compound; space group; theory; magnetic moment [μB/atom]
BePdAs; P4/nmm; r2SCAN; 0.00
Sn₂La; Cmmm; r2SCAN; 0.00
Nb₃TiLi₂N₆; Pmm2; r2SCAN; 0.00
AlRu₂Si; Fm3̄m; r2SCAN; 0.00
HfLiRbSe₃; Cmcm; r2SCAN; 0.00
La2ThS4; I-42d; r2SCAN; 0.00
KGeF₃; R3m; r²SCAN+rVV10; 0.00
CdRbAs₃O₆; Ama2; r2SCAN; 0.00
SrAu; Cmcm; r2SCAN; 0.00
Rh₂LiSb; Fm3̄m; r2SCAN; 0.00
PdZr₆Sb₂; P6̄2m; r2SCAN; 0.00
LiY3SiSe6S; P63; r2SCAN; 0.00
Rh₃Tc; P6₃/mmc; PBEsol; 0.00
LuLiTe₂; R3̄m; r²SCAN+rVV10; 0.00
Hg₂SeCl₂; I4̄m2; r²SCAN+rVV10; 0.00
Au₂LiBr₄; P4̄2m; rev-vdW-DF2; 0.00
NaLi3TiSe4; P-43m; r²SCAN+rVV10; 0.00
NbAuK₂O₄; Amm2; r2SCAN; 0.00
SnKCl₃; P2₁/m; r²SCAN+rVV10; 0.00
Mg₃La₂P₄; P6₃/mmc; r2SCAN; 0.00
MoTaHf; Imma; PBEsol; 0.00
Pt₃Mg₂O₈; P6₃mc; r2SCAN; 0.00
Bi₂LaO₄Cl; P4/mmm; r2SCAN; 0.00
Mg₄RbSb₃; P4/mmm; r²SCAN+rVV10; 0.00
Pt₂TiLi; I4/mmm; r2SCAN; 0.00
GaMnRh₂; Fm3̄m; r2SCAN; 0.00
MgCdS2; P3m1; HSE06; 0.00
Ca3MgSi2O8; P21/c; r2SCAN; 0.00
β-In₂CdSe₄; I4̄; r²SCAN+rVV10; 0.00
BaLaO(BO3); P-6m2; r2SCAN; 0.00
Ge₂P₂Se₆; Pc; r²SCAN+rVV10; 0.00
NaNbN2; Pna21; r2SCAN; 0.00